PBEsol (partly with r2SCAN force constants) + T-matrix and Boltzmann transport gives the point defect Cu_i in gallium nitride (defect charge +1, concentration 1e20 cm⁻³, carrier-phonon scattering not included) (remark: the same calculation in r2SCAN missed its lab check on dopants that give free carriers; the defect's scattering is probably a little low) an average phonon-defect scattering rate at 1 THz of 0.089 ns⁻¹, an average phonon-defect scattering rate at 1.5 THz of 0.65 ns⁻¹, an average phonon-defect scattering rate at 2 THz of 3.7 ns⁻¹, an average phonon-defect scattering rate at 3 THz of 80 ns⁻¹, an average phonon-defect scattering rate at 4 THz of 82 ns⁻¹ and an average phonon-defect scattering rate at 6 THz of 88 ns⁻¹.
PBEsol (partly with r2SCAN force constants) + T-matrix and Boltzmann transport gives Ca on C's site in 3C-SiC (space group F-43m) (charge +3, 1 unpaired electron, Ca relaxed off the site, no free-carrier scattering, 1e20 defects/cm³) (remark: the same calculation in r2SCAN missed its lab check on dopants that give free carriers; the defect's scattering is probably a little low; leaves out scattering by the defect's spin or reorientation; from a small supercell, whose images affect the defect strongly) an average phonon-defect scattering rate at 2 THz of 1.1 ns⁻¹, an average phonon-defect scattering rate at 3 THz of 100 ns⁻¹, an average phonon-defect scattering rate at 4 THz of 59 ns⁻¹, an average phonon-defect scattering rate at 6 THz of 150 ns⁻¹, an average phonon-defect scattering rate at 8 THz of 200 ns⁻¹ and an average phonon-defect scattering rate at 12 THz of 190 ns⁻¹.
r2SCAN + T-matrix and Boltzmann transport predicts that the point defect Hf_Ga in beta-gallium oxide (space group C2/m, no. 12) (octahedral Ga site, +1 charge state, free-carrier scattering neglected, defect concentration 1×10²⁰ cm⁻³) (remark: this method missed its lab check on dopants that give free carriers; the defect's scattering is probably a little low) has an average phonon-defect scattering rate at 1.5 THz of 3.3 ns⁻¹, an average phonon-defect scattering rate at 2 THz of 31 ns⁻¹, an average phonon-defect scattering rate at 3 THz of 97 ns⁻¹, an average phonon-defect scattering rate at 4 THz of 73 ns⁻¹ and an average phonon-defect scattering rate at 6 THz of 45 ns⁻¹.
r2SCAN + T-matrix and Boltzmann transport gives the point defect Ge_Sb in aluminum antimonide (defect charge -1, concentration 1e20 cm⁻³, carrier-phonon scattering not included) (remark: this method missed its lab check on dopants that give free carriers; the defect's scattering is probably a little low) an average phonon-defect scattering rate at 0.5 THz of 0.012 ns⁻¹, an average phonon-defect scattering rate at 1 THz of 0.24 ns⁻¹, an average phonon-defect scattering rate at 1.5 THz of 1.9 ns⁻¹, an average phonon-defect scattering rate at 2 THz of 8.6 ns⁻¹ and an average phonon-defect scattering rate at 3 THz of 24 ns⁻¹.
r2SCAN + T-matrix and Boltzmann transport gives the point defect H_i in rhombohedral indium gallium zinc oxide (space group R3m, no. 160) (ordered cell, defect charge +1, defect density 1e20 cm⁻³, scattering by free carriers not included) (remark: this method missed its lab check on dopants that give free carriers; the defect's scattering is probably a little low; the real, disordered material conducts heat much less well; rough, as an atom is too loosely held to be harmonic) an average phonon-defect scattering rate at 0.5 THz of 0.078 ns⁻¹, an average phonon-defect scattering rate at 1 THz of 1.2 ns⁻¹, an average phonon-defect scattering rate at 1.5 THz of 10 ns⁻¹, an average phonon-defect scattering rate at 2 THz of 62 ns⁻¹, an average phonon-defect scattering rate at 3 THz of 72 ns⁻¹ and an average phonon-defect scattering rate at 4 THz of 62 ns⁻¹.
r2SCAN + T-matrix and Boltzmann transport predicts that the point defect Na_Al in alpha-alumina (defect charge -2, concentration 1e20 cm⁻³, carrier-phonon scattering not included) (remark: this method missed its lab check on dopants that give free carriers; the defect's scattering is probably a little low) has an average phonon-defect scattering rate at 2 THz of 0.36 ns⁻¹, an average phonon-defect scattering rate at 3 THz of 1.8 ns⁻¹, an average phonon-defect scattering rate at 4 THz of 6.2 ns⁻¹, an average phonon-defect scattering rate at 6 THz of 57 ns⁻¹, an average phonon-defect scattering rate at 8 THz of 110 ns⁻¹ and an average phonon-defect scattering rate at 12 THz of 150 ns⁻¹.
r2SCAN + T-matrix and Boltzmann transport gives the point defect Ru_Si in zinc-blende Ge0.5Si0.5 (ordered model, charge q = 0, n_def = 1×10²⁰ cm⁻³) (remark: this method missed its lab check; the real, disordered material conducts heat much less well) an average phonon-defect scattering rate at 0.5 THz of 0.014 ns⁻¹, an average phonon-defect scattering rate at 1 THz of 0.26 ns⁻¹, an average phonon-defect scattering rate at 1.5 THz of 2.1 ns⁻¹, an average phonon-defect scattering rate at 2 THz of 25 ns⁻¹, an average phonon-defect scattering rate at 3 THz of 70 ns⁻¹ and an average phonon-defect scattering rate at 4 THz of 54 ns⁻¹.
HSE06 (partly with r2SCAN force constants) + T-matrix and Boltzmann transport gives the point defect C_Si in silicon (with 1 × 10²⁰ cm⁻³ of charge-neutral defects) (remark: the same calculation in r2SCAN missed its lab check) an average phonon-defect scattering rate at 1 THz of 0.022 ns⁻¹, an average phonon-defect scattering rate at 1.5 THz of 0.12 ns⁻¹, an average phonon-defect scattering rate at 2 THz of 0.46 ns⁻¹, an average phonon-defect scattering rate at 3 THz of 4.2 ns⁻¹, an average phonon-defect scattering rate at 4 THz of 33 ns⁻¹ and an average phonon-defect scattering rate at 6 THz of 120 ns⁻¹.
r2SCAN + T-matrix and Boltzmann transport predicts that the point defect Cr_Ga in gallium arsenide (q = -1, S = 4/2, without phonon–carrier scattering, n_def = 1×10²⁰ cm⁻³) (remark: this method missed its lab check on dopants that give free carriers; the defect's scattering is probably a little low; leaves out scattering by the defect's spin or reorientation; rough, as its electronic state depends on the k-points; sensitive to a small gap between the defect's levels) has an average phonon-defect scattering rate at 0.5 THz of 2.2 ns⁻¹, an average phonon-defect scattering rate at 1 THz of 280 ns⁻¹, an average phonon-defect scattering rate at 1.5 THz of 130 ns⁻¹, an average phonon-defect scattering rate at 2 THz of 79 ns⁻¹, an average phonon-defect scattering rate at 3 THz of 51 ns⁻¹ and an average phonon-defect scattering rate at 4 THz of 8.3 ns⁻¹.
PBEsol (partly with r2SCAN force constants) + T-matrix and Boltzmann transport predicts that the point defect Al_C in diamond (carbon) (defect charge -1, concentration 1e20 cm⁻³, carrier-phonon scattering not included) (remark: the same calculation in r2SCAN missed its lab check on dopants that give free carriers) has an average phonon-defect scattering rate at 4 THz of 0.29 ns⁻¹, an average phonon-defect scattering rate at 6 THz of 1.8 ns⁻¹, an average phonon-defect scattering rate at 8 THz of 9.2 ns⁻¹, an average phonon-defect scattering rate at 12 THz of 320 ns⁻¹, an average phonon-defect scattering rate at 16 THz of 150 ns⁻¹ and an average phonon-defect scattering rate at 24 THz of 95 ns⁻¹.
r2SCAN + T-matrix and Boltzmann transport predicts that the point defect F_O in zinc oxide (defect charge +1, concentration 1e20 cm⁻³, carrier-phonon scattering not included) (remark: this method missed its lab check on dopants that give free carriers; the defect's scattering is probably a little low) has an average phonon-defect scattering rate at 1.5 THz of 0.60 ns⁻¹, an average phonon-defect scattering rate at 2 THz of 3.2 ns⁻¹, an average phonon-defect scattering rate at 3 THz of 32 ns⁻¹ and an average phonon-defect scattering rate at 4 THz of 26 ns⁻¹.
r2SCAN + T-matrix and Boltzmann transport predicts that Cu on Ga's site in zinc-blende GaP (space group F-43m) (charge -2, no free-carrier scattering, 1e20 defects/cm³) (remark: this method missed its lab check on dopants that give free carriers; the defect's scattering is probably a little low; the change in the bonds probably reaches beyond the atoms calculated) has an average phonon-defect scattering rate at 0.5 THz of 0.0027 ns⁻¹, an average phonon-defect scattering rate at 1 THz of 0.044 ns⁻¹, an average phonon-defect scattering rate at 1.5 THz of 0.26 ns⁻¹, an average phonon-defect scattering rate at 2 THz of 1.2 ns⁻¹ and an average phonon-defect scattering rate at 3 THz of 10 ns⁻¹.